Computed values

Task: estimate the collision-limit rate theory on ωB97M-V//ωB97X-D3(BJ) result for the gas-phase insertion Ta(CH3)3Cl2 + SiF2 → Ta(SiClF2)(CH3)3Cl (remark: this method missed its lab check on rates; no saddle was found, and the real rate may be far lower; may be far slower at low pressure).
Answer: upper bound on log10 k_HPL at 100 °C (k in cm³/molecule/s) -9.5, upper bound on log10 k_HPL at 200 °C (k in cm³/molecule/s) -9.5, upper bound on log10 k_HPL at 300 °C (k in cm³/molecule/s) -9.5 and upper bound on log10 k_HPL at 400 °C (k in cm³/molecule/s) -9.8

Q: What does PBEsol on HSE06 geometries give for the aluminum-fluorine pair (Al_Si–F_O) in hafnon (hafnium silicate) (charge -1, spin 1/2, about Cs symmetry, nucleus: O with 1 Si at 1.60 Å and 2 Hf at 2.14 to 2.18 Å, 2.14 Å from the atom with the most spin) (remark: this charge is never the stable one)?
A: The isotropic hyperfine interaction with the oxygen-17 nucleus is 6.69 MHz, the anisotropic ¹⁷O hyperfine coupling constant b (A∥ = a + 2b) is -1.47 MHz and the Voronoi atomic spin population ρ is 0.038 electrons.

Q: What does HSE06 ΔSCF on r²SCAN+rVV10 geometries give for an N atom (in C9H17N2Zr; bonded to 2 C and Zr, and to Zn of the surface; one of 2 alike) of the adsorbed product of the step ZrCp(NMe2)3 → Zr(C5H5)(NMe2)2* + NMe2* on bare w-ZnO(10-10) (coverage 0.75 per nm²) (remark: its lab check passed, but had no case like this; the product may have lower forms)?
A: The N 1s binding energy (referenced to the vacuum level of the adsorbate-free surface, calibrated to one measured line) is 403.68 eV.

Q: What does r²SCAN-D4/SMD//B3LYP-D4 give for Ge(OH)3-GeH3 + F⁻ + NH4⁺ in water, Ge-Ge bond cleavage (cluster model of germanium) (3 further explicit waters, etchant at 1 mol/L, its parts already together, associative path) (remark: this method missed its lab check)?
A: The G_rel of the reactant complex (RC) at 25 °C, with the infinitely separated reactants set to zero is 17.1 kJ mol⁻¹, the Gibbs free energy of the first transition state (Ge-F bond formation) relative to the separated reactants at 25 °C is 26.9 kJ mol⁻¹, the G_rel of the 1st intermediate (adduct, T = 25 °C, referenced to separated reactants) is 23.4 kJ mol⁻¹, the Gibbs free energy of TS2 (Ge–Ge bond cleavage) relative to the separated reactants at 25 °C is 121.1 kJ mol⁻¹, the G_rel of intermediate 2 after bond scission and attachment of a new group to the center (25 °C, reference: separated reactants) is 116.5 kJ mol⁻¹ and the ΔG‡ for H transfer via TS3 measured from the separated reactants at 25 °C is 114.5 kJ mol⁻¹.

Q: What does r²SCAN ΔSCF give for a metal with a share of the trapped electrons at an O vacancy (charge 0) in a-InGaZnO (In:Ga:Zn = 1:3:6) (remark: not checked against measurements; a learned potential made the glass; some sites may ionize in a larger cell; some sites include a lasting rearrangement of the glass)?
A: The XPS binding-energy shift of Zn 2p from the zinc average in the defect-free film (highest value among 24 sites where the probed atom is Zn) is 0.44 eV and the Zn 2p ΔBE spread (1σ over the 24 selected sites that are Zn) is 0.24 eV.

Task: estimate the r²SCAN ΔSCF on HSE06 geometries result for an N atom (bonded to 4 Ga at 1.92 to 1.97 Å; 3.2 Å from the defect's centre; 3.5 Å into the GaN from the interface at the N face (000-1) of GaN) at an N vacancy (charge -1; 3.6 Å into the GaN from the interface at the N face (000-1) of GaN) in a stack of pseudomorphic Al0.25Ga0.75N layer on a GaN(0001) substrate (remark: atoms' shifts narrowly missed their lab check; one small model of the interface; the alloy is an ordered stand-in).
Answer: N 1s CLS vs. the mean BE in the defect-free GaN interior -0.62 eV

Task: estimate the r²SCAN with HSE06 band edges result for Ir on Mg's site in MgZn3Se4 (space group P-43m) (an ordered alloy) (remark: a charge may not be stable).
Answer: maximum stable charge state 3 e

Q: What does r²SCAN+rVV10 give for GaMe3/Re(0001) (bare surface) (coverage 0.95 per nm², intact) (remark: at best metastable, as a reacted form is lower in r2SCAN+rVV10)?
A: The Bader net charge on the adsorbed molecule or its fragments is -0.26 e and the ΔWF on adsorption is -0.73 eV.

Task: estimate the DFT (r2SCAN) result for an O atom (bonded to 3 Ga; 2.70 Å from the defect) at an O vacancy with one H 2.6 Å away (charge -1; as H on metal; the missing O was bonded to 3 Ga; the metals nearest to the vacant site are Ga at 1.4 Å, Ga at 1.6 Å, Ga at 2.2 Å, Ga at 3.4 Å and Zn at 3.4 Å) in amorphous Ga-Zn oxide (Ga:Zn = 2:1) (remark: such values missed their lab check; a learned potential made the glass; metals trap two of the electrons).
Answer: NQCC C_Q for ¹⁷O 4.93 MHz and ηQ 0.50

Q: What does DFT-PBEsol give for diffusion of the Ti vacancy along the coincidence interface of C54 TiSi2(001) with Si-terminated 3C-SiC(111) (matched at 3:7 surface cells, rotated by 10.7°, SiC strained by 1.6% and 1%, with a the shortest axis and c the longest) (remark: the same calculation in r2SCAN missed its lab check; an idealized interface)?
A: The defect segregation energy, E_seg, from the TiSi2 bulk to the boundary (negative for attraction) is -1.97 eV.

Q: What does harmonic transition-state theory on optB88-vdW//rev-vdW-DF2 give for the reaction SiH4* + F* → SiH3* + HF* on Si-terminated IrSi(011) (axes b < a < c) precovered with 5.1 F per nm² (1.57 nm² cell) (remark: the same calculation in rev-vdW-DF2 missed its lab check on clean surfaces' barriers; an adsorbed state may be short-lived; it may split as it lands; the surface itself rearranges; the layer rearranges into a higher form than its reference, and a lower one may exist; the barrier may be too high, as the path starts above the reactants' lowest state; DFT didn't follow the whole path)?
A: The lg(kf/s⁻¹) at 200 °C, site-normalised, unit coverages is -1.1, the lg(kf/s⁻¹) at 300 °C, site-normalised, unit coverages is 1.2 and the lg(kf/s⁻¹) at 400 °C, site-normalised, unit coverages is 2.8.

Q: What does HISS give for an O vacancy near the interface of amorphous Hf0.5Zr0.5O2 on amorphous SiO2 (5.4 Å into the amorphous SiO2 from interface 1, total charge 0, reaction: Si-Si + H2 → Si-H + H-Si) (remark: one path at one site in one model; the products have a lower arrangement; not checked against measurements)?
A: The reverse reaction barrier is 1.88 eV and the energy of reaction (final minus initial state) is 1.63 eV.

Task: estimate the transition-state theory with Eckart tunneling on PBE0-D3(BJ)//ωB97X-D3(BJ) result for the gas-phase addition MoOCl3 + HI → Mo(OH)Cl3I (remark: not checked against measurements; may be far slower at low pressure).
Answer: log₁₀ of the rate coefficient in cm³ molecule⁻¹ s⁻¹ at 100 °C in the high-pressure limit -19.0, log₁₀ of the rate coefficient in cm³ molecule⁻¹ s⁻¹ at 200 °C in the high-pressure limit -18.0, log₁₀ of the rate coefficient in cm³ molecule⁻¹ s⁻¹ at 300 °C in the high-pressure limit -17.3 and log₁₀ of the rate coefficient in cm³ molecule⁻¹ s⁻¹ at 400 °C in the high-pressure limit -16.8

Task: estimate the r²SCAN+rVV10//rev-vdW-DF2 result for Cu(P(CH3)3)(acac) adsorbed on Al-terminated θ-CuAl2(001) precovered with 8.2 O per nm² (1.83 nm² cell, acac: acetylacetonate) (remark: the same calculation in rev-vdW-DF2 missed its lab check on clean surfaces; the surface itself rearranges; the layer rearranges into a lower form than its reference; it may split as it lands; the search may have missed a lower arrangement of the layer).
Answer: Ead (negative = bound) -4.38 eV

Task: estimate the RPBE at r²SCAN's lattice result for interstitial O next to interstitial O in HfZrO4 (space group Pc) (polar orthorhombic phase, Hf and Zr in alternate (001) planes, charge +2, at a 3-fold site of O, C1 symmetry, local vibrational mode: the 2nd highest of 3, mainly a stretch of O-O) (remark: its lab check passed, but had no case like this; the structure may be metastable in r2SCAN).
Answer: ω_harm (96-site cell, 1 k-point) 863 1/cm

Task: estimate the HSE06 on r²SCAN geometries result for a Zn atom (bonded to 5 O; 3.99 Å from the defect) at an O vacancy (charge 0; the missing O was bonded to 3 Ga and 1 Zn; nearest metals Ga at 1.4 Å, Ga at 1.8 Å, Ga at 2.4 Å, Zn at 2.5 Å and Ga at 3.7 Å) in amorphous In-Ga-Zn oxide (In:Ga:Zn = 1:4:1) (remark: such values missed their lab check; a learned potential made the glass).
Answer: nuclear quadrupole coupling constant C_Q of ⁶⁷Zn 16.2 MHz

Q: What does r²SCAN + one-dimensional multiphonon theory with HSE06 coupling give for the manganese-sulfur pair (Mn_Ga–S_N) in gallium nitride (GaN) (net spin 3 μB at charge +2 and 4 μB at charge +1) (remark: the pair isn't bound at some charges; such values missed their lab check badly, and real capture can be far faster)?
A: The direct multiphonon hole capture cross-section at room temperature, charge state +1 is 8.8e-18 cm².

Task: estimate the r²SCAN+rVV10 result for the band of the bend of OH bonded to Si (the higher in wavenumber of 2 such; one mode per cell) at the reacting site after the step O-H* + SiMe3(NMe2) → O-SiMe3* + HNMe2 on 4H-SiC(0001):OH (1 OH per top Si) (1.0 nm² cell) (remark: an idealized termination; the product may have lower forms).
Answer: band position (harmonic approximation) 971 1/cm

Q: What does rev-vdW-DF2 give for the band of the N-H stretch of hydrogen-bonded NH2 bonded to Hf and Si (one mode per cell) at the reacting site after the step N-H* + HfCl4 → N-HfCl3* + HCl on β-Si3N4(0001) with NH2 and NH coverages of 6.0 and 6.0 nm⁻² (1.5 nm² cell) (remark: not checked against measurements; the product may have lower forms)?
A: The infrared intensity per cell for polarization perpendicular to the surface is 29 km/mol.

Q: What does PBE0-D3(BJ)//ωB97X-D3(BJ) give for the gas-phase insertion RuOF4 + SiCl2 → RuO(SiCl2F)F3 (remark: the same calculation in ωB97M-V missed its lab check on transition metals' reaction enthalpies; a species has a lower, rearranged form)?
A: The enthalpy change from reactants to products at 298 K is -366.0 kJ mol⁻¹.

Task: estimate the harmonic transition-state theory on rev-vdW-DF2 result for breakdown of SiH3SiHSiH2 already adsorbed on Co/Si-terminated CoSi2(110) into SiH2SiH* and SiH3* (remark: this method missed its lab check on barriers; the saddle is mainly another motion than the bond's breaking).
Answer: log10(k1/s⁻¹), forward step, T = 200 °C 11.6, log10(k1/s⁻¹), forward step, T = 300 °C 11.7, log10(k1/s⁻¹), forward step, T = 400 °C 11.7 and base-10 logarithm of the per-site reverse rate constant in s⁻¹ at 300 °C and unit coverages 4.2

Q: What does r²SCAN + T-matrix and Boltzmann transport give for the cobalt interstitial (Co_i) in germanium (Ge) (charge +1, 2 unpaired electrons, no free-carrier scattering, 1e20 defects/cm³) (remark: this method missed its lab check on dopants that give free carriers; leaves out scattering by the defect's spin or reorientation)?
A: The lattice thermal conductivity κL at room temperature for a boundary mean free path of 20 nm is 7.34 W m⁻¹ K⁻¹, the lattice thermal conductivity κL at room temperature for a boundary mean free path of 100 nm is 15.1 W m⁻¹ K⁻¹ and the lattice thermal conductivity κL at room temperature for a boundary mean free path of 1000 nm is 26.8 W m⁻¹ K⁻¹.

Task: estimate the r²SCAN on HSE06 geometries result for the fluorine-magnesium pair (F_O–Mg_Al) in theta-alumina (space group C2/m) (charge -1, spin 1/2, on the O site with 3 Al at a mean 1.83 Å and the Al site with 6 O at a mean 1.93 Å, about C1 symmetry) (remark: this charge is never the stable one).
Answer: combined contribution of all aluminum atoms to the net spin magnetisation 0.54 electrons, combined contribution of all fluorine atoms to the net spin magnetisation 0.08 electrons, combined contribution of all magnesium atoms to the net spin magnetisation 0.02 electrons and combined contribution of all oxygen atoms to the net spin magnetisation 0.36 electrons

Q: What does B3LYP-D4/C-PCM give for the intermediate in the aqueous cleavage of the Ge-O bond of Ge(GeH3)2(OH)-OGeH3 (a cluster model of germanium's native oxide) by HCl (3 further explicit waters, etchant at 1 mol/L, its parts already together, associative path; at this point: adduct)?
A: The Ge–O distance to the leaving group is 2.060 Å, the internuclear separation R(Ge–Cl) of the new bond is 2.586 Å and the angle between the newly formed bond and the leaving-group bond is 171 degrees.

Q: What does DFT (r2SCAN) give for Li interstitial in a-Ta50N32O18 (relaxed from the largest voids, mean over sites) (remark: not checked against measurements; a learned potential made the glass; the glass settled further at some sites)?
A: The solution energy with respect to elemental bulk Li is -1.37 eV.

Q: What does RPBE on r²SCAN+rVV10 geometries give for a short-circuited metal-insulator-metal stack of hexagonal wurtzite GaN(0001) with VO2-terminated SrVO3(001) on both sides (8 cation planes thick, cubic perovskite SrVO3 strained to fit the film, abrupt single-domain model) (remark: the same calculation in HSE06 missed its lab check; an electrode reconstructed; sensitive to spin; a band edge is near the Fermi level in r2SCAN+rVV10, so carriers may spill into the film; in GaN, electron barriers came out too high and hole barriers too low)?
A: The electron Schottky barrier height with polarization pointing away from the interface is 1.28 eV, the Schottky barrier for electrons ΦBn (P toward the contact) is -0.21 eV, the hole Schottky barrier height with polarization pointing away from the interface is 0.74 eV and the hole Schottky barrier height with polarization pointing toward the interface is 2.24 eV.

Q: What does r²SCAN ΔSCF give for the nearest metal to an H on metal at an O vacancy holding one H (charge +1) in amorphous indium zinc oxide with an atomic In:Zn ratio of 5:1 (remark: not checked against measurements; a learned potential made the glass; without the cell's charged background, about 0.2 eV higher per unit of positive charge; some sites include a lasting rearrangement of the glass)?
A: The lowest shift in Zn 2p core-electron binding energy (ΔCEBE) among 7 zinc sites, measured from the zinc mean in the defect-free film is 0.30 eV and the XPS binding-energy shift of Zn 2p from the zinc average in the defect-free film (highest value among 7 sites where the probed atom is Zn) is 0.53 eV.

Task: estimate the r²SCAN molecular dynamics result for a recoiling Ga atom in InGaAs2 (CuAu-ordered zinc blende structure, bonded to 4 As, 144-atom cell at 0 K, kicked along [-0.75 1 0.93], 65° from pointing at a bonded neighbour, on a line that passes 2.0 Å from the In atom 3.6 Å ahead, one trajectory after a recoil of 8.29 eV).
Answer: recoil atom displacement after 653.15 fs 4.90 Å

Task: estimate the hybrid DFT (HSE06) result for DB_In (back bonds to 2 P + 1 O) near the HfO2/InP interface on the In-terminated (001) face of InP (1.0 Å into the InP from interface 2, the lower cation-terminated (001) face of InP against HfO2, Fermi level at the VBM of InP, against H2 molecules) (remark: one site in one model; the carrier is trapped on other atoms nearby; a charge may be bound only by the small cell; not checked against measurements).
Answer: E_form(q = 0) with respect to the H-passivated site 0.13 eV

Task: estimate the LAK on r²SCAN geometries result for a Zn atom (bonded to 4 O; 3.85 Å from the defect) at an O vacancy holding one H (charge +1; as H on metal; the missing O was bonded to 1 In and 3 Zn; nearest metals Zn at 1.7 Å, In at 1.9 Å, Zn at 2.2 Å, Zn at 2.7 Å and In at 3.3 Å) in amorphous indium zinc oxide with an atomic In:Zn ratio of 1:2 (remark: such values missed their lab check; a learned potential made the glass; the sign means little, as η is near 1).
Answer: nuclear quadrupole coupling constant C_Q of ⁶⁷Zn 12.8 MHz

Q: What does hybrid DFT (HSE06) give for C on O's site next to interstitial K in alpha-quartz SiO2 (space group P3221) (charge 0, spin 1/2, about C1 symmetry, nucleus: O with 2 Si at 1.61 to 1.62 Å, 2.78 Å from the atom with the most spin)?
A: The ¹⁷O HFC principal value Aii (lowest in magnitude) is 1.25 MHz, the intermediate-magnitude principal value of the ¹⁷O hyperfine tensor is 1.30 MHz, the principal component of A(¹⁷O) with the largest absolute value is -14.2 MHz and the core correction A1c to the ¹⁷O Fermi-contact hyperfine coupling is 4.07 MHz.

Task: estimate the DFT (r2SCAN) result for the boron-boron pair (B_N–B_N) in h-boron nitride (at the measured lattice, charge 0).
Answer: avg. Bader charge (2 B sites, 2.5 Å from defect center) 1.61 e, Bader effective charge of an individual N atom at a distance of 2.6 Å from the defect center -2.27 e, avg. Bader charge (2 N sites, 3.3 Å from defect center) -2.22 e, avg. Bader charge (2 N sites, 3.4 Å from defect center) -2.22 e, avg. Bader charge (2 N sites, 3.6 Å from defect center) -2.19 e and Bader effective charge of an individual B atom at a distance of 3.7 Å from the defect center 2.23 e